Calculated properties

- CoNiCd2 (P4/mmm): PET-OMat-S (machine-learned potential) lowest optical phonon at the zone centre (negative if imaginary) 99.68 cm⁻¹
- LaMoN3 (Ama2): PET-OMat-S (machine-learned potential) lowest optical phonon at the zone centre (negative if imaginary) 27.99 cm⁻¹
- Al2BNP2 (Cm): MACE-MPA-0 (machine-learned potential) formation energy -0.59 eV per atom
- Al5PSb4 (R3m): DFT (PBEsol) elastic constant C33 113.0 GPa, elastic constant C44 26.85 GPa, Poisson's ratio (Hill average) 0.276, Vickers hardness (empirical estimate) 4.603 GPa, longitudinal speed of sound in a polycrystal 4.990 km/s, transverse speed of sound in a polycrystal 2.778 km/s
- Co2NbSi2 (I4/mmm), +2.4% biaxial strain parallel to (100): DFT-LDA volume 12.6 Å³ per atom
- MnFe2ZnN (P4/mmm): MACE-MPA-0 (machine-learned potential) (remark: without LO-TO splitting) highest zone-center phonon 545 cm⁻¹
- HgCd3STe3 (P3m1): DFT (PBEsol) bulk modulus 44 GPa
- Na2LiRhH6 (P-3m1), -0.8% biaxial strain parallel to (0001): r2SCAN meta-GGA lowest optical phonon at the zone centre (negative if imaginary) 137.3 cm⁻¹